DFT results

With GGA-PBEsol, we obtain for ordered In0.25Ga0.25Al0.5Sb0.5As0.5 (Cm) (+2.4% axial strain in the [010] direction) a calculated minimum vertical band gap of 0.275 eV.